Calculated properties

Calculations on SnBr2 (P4_2/mnm, tetragonal) with evGW0@PBEsol yield a theoretical band gap of 2.4 eV. In experiments on SnBr2 (Pnma), the band gap is 3.4 eV. Calculations on BaCs2Te2 (Ibam, orthorhombic) (constrained to the Cs2PbTe2 lattice) with DFT-HSE06 yield a theoretical band gap of 3.0 eV. With DFT-HSE06, we obtain for Mo4MgCa3O16 (C2, monoclinic) ([001]–[010] shear strain: +4.5%) a theoretical band gap of 4.3 eV. Calculations on SrAs2Se3S (P1, triclinic) (P1 atomic arrangement with 54% mixed pairs) with DFT-r2SCAN yield a theoretical band gap of 1.3 eV. With DFT-r2SCAN, we obtain for InPt6Co (P4/mmm, tetragonal) (-1% biaxial strain parallel to (001)) (remark: not the ground state) a theoretical band gap of 0.0 eV. Calculations on AlGa7Te2Se6 (P3m1, trigonal) with MN12-SX yield a theoretical band gap of 1.5 eV. Calculations on V3NP (I4/mcm, tetragonal) (constrained to the Cr3NP lattice) with mBEEF yield a theoretical band gap of 0.0 eV. When unstrained V3NP (filled Re3B type, Cmcm) is measured, the band gap is 0 eV (a metal, no gap). Calculations on SrCuMnGe2 (I-4m2) (+3% uniaxial strain along [001]) with HSEsol yield a theoretical band gap of 0.0 eV. With DFT-HSE06, we obtain for wolframite-type MgWO4 (P2/c) (+0.5% biaxial strain in the (001) plane) a theoretical band gap of 4.9 eV. Experimentally, unstrained MgWO4 (wolframite, P2/c) has a band gap of 4.06 eV (direct, optical absorption). With r2SCAN0, we obtain for C6H5AsO3 (P2_1/m, monoclinic) (at a pressure of 1 GPa) a theoretical band gap of 4.0 eV. Calculations on ScFeBi2O6 (P4/mmm, tetragonal) (constrained to the Bi2FeAlO6 lattice) with SCAN yield a theoretical band gap of 0.0 eV. With HISS, we obtain for A15 RhCr3 (Pm-3n, cubic) (+0.5% biaxial strain parallel to (001)) a theoretical band gap of 0.0 eV. Measurements on unstrained RhCr3 (A15, Pm-3n) find a band gap of 0 eV (a metal, no gap).